Crystal & Space group & Case & Method & Remark & Highest zone-center phonon frequency [cm-1] \\
\hline
sodium lithium aluminum oxide (NaLiAl2O4) & C222_1, #20 & - & MACE-MPA-0 (machine-learned potential) & without LO-TO splitting & 840 \\
tantalum tungsten molybdenum phosphide (TaWMo2P4) & P3m1, #156 & - & PET-MAD-S 1.6 (machine-learned potential) & doubtful: it relaxed to a cell whose proportions differ from the given one's by over 8%; without LO-TO splitting & 511 \\
ZrTa2C3 & P-3m1 & +0.8% uniaxial strain along [0001] & r2SCAN & without LO-TO splitting & 654 \\
InGaAlP3 & P3m1 & - & PBEsol & without LO-TO splitting & 430 \\
ordered Ga0.25Al0.75As & P-4m2, #115 & - & GFN1-xTB (tight binding) & without LO-TO splitting & 364 \\
HgCdPCl & Pmm2, #25 & +2.4% biaxial strain in the (010) plane & PBE+D3(BJ) & without LO-TO splitting & 371 \\
hafnium cobalt platinum silicide (HfCo2PtSi4) & Pm, #6 & - & SevenNet-0 (machine-learned potential) & without LO-TO splitting & 410 \\
zirconium nitride (ZrN) & P6_3/mmc, #194 & -2% uniaxial strain along [1-100] & SevenNet-l3i5 (machine-learned potential) & without LO-TO splitting & 742 \\
intermetallic CuCo2Ni & P4/mmm, #123 & - & MACE-MPA-0 (machine-learned potential) & without LO-TO splitting & 253 \\
ordered In0.8Al0.2P & R3m, #160 & - & GFN1-xTB (tight binding) & without LO-TO splitting & 372 \\
PtCoGe2Si2 & R-3m, #166 & - & SevenNet-l3i5 (machine-learned potential) & without LO-TO splitting & 278 \\
titanium nitride (TiN) & - & +0.75% biaxial strain in the (001) plane & r²SCAN+rVV10 & without LO-TO splitting & 540 \\